- Pt1 Sn1 Y1 in Pnma, geometry optimized at the r²SCAN level, axis convention b < a < c: DFT-HSE06 mean Fermi velocity 6.74 ×10⁵ m/s
- Sr in Im-3m, r2SCAN structure: LAK mean Fermi velocity 4.14 ×10⁵ m/s
- Ni1 Sc3 Si3 in C2/m, geometry optimized at the r²SCAN level, axis convention b < a < c: DFT-r2SCAN mean Fermi velocity 3.07 ×10⁵ m/s
- covellite CuS in P6_3/mmc, r²SCAN geometry: DFT-HSE06 mean Fermi velocity 6.29 ×10⁵ m/s
- ThCr2Si2-type LaPd2As2, r²SCAN geometry: DFT-HSE06 mean Fermi velocity 7.96 ×10⁵ m/s
- Cu4 Ge4 Sc3 in Immm, r²SCAN geometry, a < b < c setting: DFT-PBEsol mean Fermi velocity 5.57 ×10⁵ m/s
- Al1 Mg1 Y1 in P-62m, r²SCAN geometry: DFT-r2SCAN mean Fermi velocity 4.48 ×10⁵ m/s
- Cl1 H1 Lu1 in R-3m, r²SCAN geometry: r2SCAN + spin-orbit coupling (remark: without dispersion, so weakly bound layers or chains may lie too far apart) mean Fermi velocity 3.76 ×10⁵ m/s